According to r²SCAN, a (001)-oriented Ge2NpRh2 surface (I4/mmm) (top layer Np, then Ge) has a work function of 2.67 eV. At the r²SCAN level, the (10-11) surface of Mg5Ta3N8 (R-3m) (ending in half a plane of Mg2Ta2 over 4 N) shows a work function of 4.04 eV. According to r²SCAN, the (110) surface of Cu3POSe3 (Cm) (ending in half a plane of Se over CuSe) has a work function of 5.31 eV. According to r²SCAN, a (110)-oriented FeSb2Ti5 surface (I4/mcm) (top layer Ti2Sb2, then 2 Ti) has a work function of 3.90 eV.